Calculated properties

DFT-PBEsol gives the Ni_Co defect (11-fold site) in hexagonal MnCo5Ge3 (P63/mcm) (site fraction 1/20) (remark: not the ground state) a substitution energy of -0.23 eV.

r2SCAN+rVV10 gives a sheet of CdMn2Br6 (C2/m) (2 layers) a largest spin moment on one atom of 4.520 μB.

DFT-PBEsol gives PtNi2Sn4 (R-3m) a density of states within about 0.4 eV of the Fermi level of 0.362 states/eV per atom.

DFT-HSE06 gives the Cl_N defect (site 1 of 2) in γ-Nb4N3 (I4/mmm) (site fraction 1/15) a substitution energy of 4.21 eV.

DFT (LDA) gives a (11-20) surface slab of LaY4Al2 (about 8 Å thick, orientation given in the ordered crystal's axes, with indium in place of the outermost aluminum) a work function of 3.65 eV.

DFT-r2SCAN predicts that tetragonal Ti3Fe2Al (P4/mmm) has a density of states within about 0.4 eV of the Fermi level of 0.716 states/eV per atom.

DFT-r2SCAN predicts that a neutral Br vacancy (site 2 of 2) in Rb4AuBr3 (Cmmm) (32-atom cell) has a computed widest gap near the Fermi level of 2.982 eV and a computed gap between filled and empty levels of 0.458 eV.

DFT-PBEsol predicts that a (010)-oriented surface of orthorhombic NiAgIn2 (Imm2) (10.8 Å thin film) has a work function of 4.34 eV.